First-principles data

The band of the bend of OH bonded to Si (mixed with the Si-O stretch of OH bonded to Si; motion of the slab's own bonds; the lower in wavenumber of 2 such; 4 modes per cell) at the reacting site after the step O-H* + HfCp2Cl2 → O-Hf(C5H5)2Cl* + HCl on OH-terminated α-cristobalite SiO$_{2}$(101) with 4.9 single Si-OH groups per nm² (1.6 nm² cell) was studied in PBEsol (remark: not checked against measurements; the product may have lower forms; rough, from few k-points), where its per-cell infrared absorption intensity summed over x and y in the surface plane equals 490 km/mol.
The band of the C-N stretch of N bonded to C and Mo (mixed with the rock of CH3 bonded to C; skeletal bend at C bonded to three C and N; the 2nd highest in wavenumber of 3 such; one mode per cell) at the reacting site after the step Si-H* + Mo(NtBu)2(NMe2)2 → Si-Mo(NtBu)2(NMe2)* + HNMe2 on H-passivated Si(100)-2×1 surface made up of H–Si–Si–H dimers (1.2 nm² cell) was studied in PBEsol (remark: not checked against measurements; the product may have lower forms; rough, from few k-points), where its per-cell infrared absorption intensity summed over x and y in the surface plane equals 230 km/mol.
Within r²SCAN+rVV10, the band of the torsion of OH bonded to Mo (mixed with the bend of OH bonded to Mo; one mode per cell) at the reacting site after the step O-MoO2Cl* + H2O → O-MoO2(OH)* + HCl (earlier: MoO2Cl2 binds at O-H and loses Cl as HCl) on InGaZnO$_{4}$ (amorphous, surface OH: 6.9 nm⁻²) (1.2 nm² cell) (remark: not checked against measurements; one small patch, and a learned potential made the glass; the product may have lower forms) is found to have an IR intensity per cell from the dynamic dipole normal to the surface of 30 km/mol.